Within harmonic transition-state theory on RPBE//rev-vdW-DF2, *CH2N → *CH2 + *N over Ru(10-15) is found to have a decadic logarithm of the forward rate coefficient in s⁻¹ at 200 °C of 4.6, a decadic logarithm of the forward rate coefficient in s⁻¹ at 300 °C of 6.2, a decadic logarithm of the forward rate coefficient in s⁻¹ at 400 °C of 7.2 and a log10 of the reverse reaction rate per site in s⁻¹ at unit coverages and 300 °C of 1.2.
the reaction CH3C(CH2)N* + O* → CH3C(CH)N* + OH* on the Mo(110) surface was studied in harmonic transition-state theory on optB88-vdW//rev-vdW-DF2 (remark: the same calculation in rev-vdW-DF2 missed its lab check on barriers), where its base-10 logarithm of the per-site forward rate constant in s⁻¹ at 200 °C and unit coverages equals 0.0, its base-10 logarithm of the per-site forward rate constant in s⁻¹ at 300 °C and unit coverages equals 2.3, its base-10 logarithm of the per-site forward rate constant in s⁻¹ at 400 °C and unit coverages equals 3.9 and its log10 of the reverse reaction rate per site in s⁻¹ at unit coverages and 300 °C equals 8.1.